First-principles data

Formula & Space group & System & Method & Remark & Result \\
\hline
HfW$_2$S$_3$Se$_3$ & - & 2D form, in-plane strain: +1.5%, biaxial & DFT-LDA & doubtful & electron affinity 5.62 eV \\
TaNSe & P2$_1$/c & - & DFT-LDA & - & calculated band gap 0.00 eV \\
PtNiGe$_3$ & P3m1 & - & PET-OMat-S (machine-learned potential) & - & lowest optical phonon at the zone centre (negative if imaginary) 37.22 cm⁻¹ \\
zincblende AlP & F$\bar{4}$3m & -1.6% isotropic strain within the (111) plane & MACE-MPA-0 (machine-learned potential) & - & energy relative to the unstrained cell 6.768 meV/atom; mean in-plane stress, positive in tension -3.331 GPa \\
Ga3Al2BN6 & Cm & at 4 GPa & HSE06@PBE & - & calculated band gap 4.53 eV \\
Hf$_3$Zr$_2$N$_5$ & Immm & +2% isotropic strain within the (100) plane & r2SCAN meta-GGA & - & lattice constant a 3.168 Å; lattice constant b 4.634 Å; lattice constant c 16.39 Å; density 10.88 g/cm³; mean distance to the nearest neighbour 2.263 Å; shortest distance from N to its first shell of neighbours 2.241 Å \\
Zr$_4$TiN$_5$ & C2/m & -1.5% isotropic strain within the (001) plane & DFT (PBE) & - & lattice constant a 10.48 Å; lattice constant b 3.156 Å; lattice constant c 7.910 Å; density 7.018 g/cm³; mean distance to the nearest neighbour 2.222 Å; shortest distance from Ti to its first shell of neighbours 2.189 Å \\
NbWSi4 & Cmmm & - & MACE-MPA-0 (machine-learned potential) & without LO-TO splitting & highest zone-center phonon frequency 402 cm⁻¹ \\